DFT results

- orthorhombic Ga2 O2 Sn5 Zr1 in Amm2: HISS theoretical E_g 0.00 eV
- monoclinic Bi1 Na2 O4 Sb1 in C2: GW (G0W0 from HSE06) theoretical E_g 2.59 eV
- hexagonal In2 S1 Se1 in P-6m2, +1% (0001) biaxial strain: B3LYP theoretical E_g 1.41 eV
- C5H5ClIAs in P21/m: r2SCAN+D3(BJ) theoretical E_g 2.71 eV
- trigonal Al1 Ga7 S3 Se5 in P3m1, sheared by +2.25% between the [1-100] and [11-20] axes: BEEF-vdW theoretical E_g 1.42 eV
- HfZrSi2C4 in P3m1: r2SCAN meta-GGA theoretical E_g 1.09 eV
- La6In3PSe2 in C2/m: HSE06 hybrid DFT theoretical E_g 0.00 eV
- rhombohedral titanium nitride bromide (TiNBr) in R-3m, biaxially strained by +1.5% in the (0001) plane, cell otherwise fixed: HSE06+D3(BJ) theoretical E_g 1.53 eV
- NiCo6Al in P4/mmm: GGA-PBEsol theoretical E_g 0.00 eV
- Cu2CdGeS2Te2 in Ama2, +2.4% biaxial strain in the (100) plane, other dimensions held: r2SCAN meta-GGA theoretical E_g 0.00 eV
- tetragonal Cu1 Mg1 Ru1 Ta1 in P4222: r2SCAN meta-GGA theoretical E_g 0.00 eV
- Ti3Ga in Cmcm, on the lattice of Ti3Pb: HSE06 hybrid DFT theoretical E_g 0.00 eV